Calculated properties

PBEsol run on In6P4AsSb [P3m1, No. 156] finished: G_H = 27.65 GPa, VRH Young's modulus = 71.73 GPa, single-crystal elastic constant C11 = 98.65 GPa, single-crystal elastic constant C12 = 42.79 GPa, single-crystal elastic constant C13 = 32.86 GPa, single-crystal elastic constant C33 = 116.7 GPa
r2SCAN run on BaMnWO6 [P312], -1% uniaxial strain along [11-20] finished: lowest zone-centre optic mode frequency (negative when imaginary) = 67.36 cm-1
PBEsol run on intermetallic Ti3Ag [P6_3/mmc, No. 194] (remark: doubtful: the cell and its end members may not have kept one structure) finished: enthalpy of mixing ΔH_mix with respect to pure P63/mmc titanium and P63/mmc silver = 82.29 meV per atom
LDA run on hafnium molybdenum germanide (HfMoGe4) [C2/m, No. 12] finished: near-Fermi-level density of states (DOS, window half-width ≈ 0.2 eV) = 0.317 states/eV per atom
HISS run on CrBa2SbO6 [Fm-3m, No. 225] (remark: doubtful) finished: reciprocal of the direction-averaged inverse hole effective mass = 2.808 m_0
LAK run on scandium silicide (Sc3Si5) [P-62m, No. 189] finished: near-Fermi-level density of states (DOS, window half-width ≈ 0.2 eV) = 0.345 states/eV per atom
PET-MAD-S 1.6 (machine-learned potential) run on gallium niobate [Cmcm, No. 63] finished: G_H = 46.66 GPa, VRH Young's modulus = 120.2 GPa, isotropic Poisson ratio (VRH) = 0.288, longitudinal acoustic velocity (polycrystalline average) = 5.598 km/s, transverse wave speed c_T in a polycrystalline solid = 3.052 km/s, elastic-constant Debye temperature T_D = 436.4 K
r2SCAN run on calcium mercury zinc selenide (CaHg2Zn2Se5) [I-4m2, No. 119] finished: effective mass of electrons = 0.11 m_0
GLLB-SC run on TiSiS4 [I4_1/amd, No. 141] finished: reciprocal of the direction-averaged inverse hole effective mass = 1.057 m_0
r2SCAN run on trimolybdenum phosphide [Pm-3n, No. 223] finished: intrinsic resistivity at 300 K = 21.8 uOhm cm
PBEsol run on CuInGe [F-43m] finished: computed VBM–CBM gap = 0.00 eV
SCAN+rVV10 run on rhombohedral graphite (C) [R-3m], -1.6% biaxial strain in the (0001) plane finished: strain energy per atom = 19.30 meV per atom, mean in-plane stress σ_∥ (positive = tensile) = -22.54 GPa
r2SCAN run on Mg4TaPN6 [Cm] finished: computed VBM–CBM gap = 3.11 eV
r2SCAN+rVV10 run on Zn3HgSe3Te [P3m1, No. 156] finished: cell volume per atom = 25.3 Å^3/atom
MACE-MPA-0 (machine-learned potential) run on Sn5Ge4Si [I-4, No. 82] finished: G_H = 20.87 GPa, VRH Young's modulus = 55.70 GPa, single-crystal elastic constant C11 = 80.11 GPa, single-crystal elastic constant C12 = 42.34 GPa, single-crystal elastic constant C13 = 46.38 GPa, single-crystal elastic constant C33 = 75.24 GPa
r2SCAN run on Sr3NF3 [Pm-3m, No. 221] finished: reciprocal of the direction-averaged inverse hole effective mass = 0.571 m_0, G_H = 42.40 GPa, VRH Young's modulus = 104.5 GPa, single-crystal elastic constant C11 = 144.3 GPa, single-crystal elastic constant C12 = 25.55 GPa
HSE06 run on GaAuTeSe [I2_12_12_1, No. 24] finished: reciprocal of the direction-averaged inverse hole effective mass = 0.085 m_0
PBEsol run on Mg3HgTe3Se [R3m, No. 160] finished: effective mass of electrons = 0.12 m_0
PET-OMat-S (machine-learned potential) run on SbGaS3 [R3c, No. 161] finished: max. Γ phonon freq. (computed cell) = 314.1 cm-1
HSE06 run on potassium magnesium cadmium arsenide (KMg2Cd2As3) [R-3m, No. 166] finished: computed minimum direct band gap = 0.889 eV
TM run on barium indate [P4/mmm, No. 123] (remark: doubtful: the gap is so narrow that the bands may be inverted) finished: effective mass of electrons = 0.17 m_0
r2SCAN run on ZrTi3Si4 [Cm], -2% uniaxial strain along [100] (remark: without LO-TO splitting) finished: highest optical phonon frequency at Γ = 469 cm-1
HSE06+BSE run on CdMg3S3Se [R3m] finished: E_b^exc of the direct-exciton ground state = 0.403 eV, lowest dipole-allowed exciton energy = 2.857 eV, index of refraction at 589 nm (excitons included) = 2.345
vdW-DF3-opt1 run on AlIn3Sb3As [Pmm2, No. 25] finished: E_f = -0.12 eV/atom
BEEF-vdW run on WMo2STe3Se2 [Cm], +3% biaxial strain in the (001) plane, other dimensions held finished: strain energy per atom = 20.72 meV per atom, mean in-plane stress σ_∥ (positive = tensile) = 4.327 GPa
LDA run on Au7Pt [Fm-3m] finished: near-Fermi-level density of states (DOS, window half-width ≈ 0.2 eV) = 0.323 states/eV per atom
HSE06 run on rubidium hexafluorobromate [R-3m, No. 166], biaxially strained by +1.5% in the (10-10) plane finished: computed VBM–CBM gap = 5.36 eV
HISS run on AlAgSiSe4 [I-4, No. 82], uniaxial strain ∥ [001]: -2% finished: computed minimum direct band gap = 3.711 eV
HSE06 run on CdZnGe2Bi4 [I-4, No. 82] finished: cell volume per atom = 33.2 Å^3/atom
PBEsol run on intermetallic LiYSn2 [I4/mmm, No. 139] finished: lowest zone-centre optic mode frequency (negative when imaginary) = 97.61 cm-1, ρ_ab (phonon-limited, 300 K) = 28.14 uOhm cm, ρ_c (phonon-limited, 300 K) = 33.99 uOhm cm, λ = 0.459, electronic mean free path at T = 300 K = 7.328 nm
r2SCAN run on intermetallic RhPt3 [P4/mmm, No. 123] finished: intrinsic resistivity at 300 K = 12.4 uOhm cm
r2SCAN+D4 run on CdSiF6 [Fm-3m, No. 225] (remark: doubtful) finished: reciprocal of the direction-averaged inverse hole effective mass = 3.958 m_0